Computed values

When the reaction Ta(NH)Cl* → Ta(NH)* + Cl* on N-terminated ε-TaN(10-11) is calculated with rev-vdW-DF2, the length of the breaking Ta-Cl bond in the transition state is 3.19 Å, the magnitude of the TS imaginary frequency with the slab atoms held fixed is 94 cm-1, the net Bader charge on the adsorbate in the activated complex is -0.79 e and the zero-point energy correction to the forward activation energy is -0.02 eV.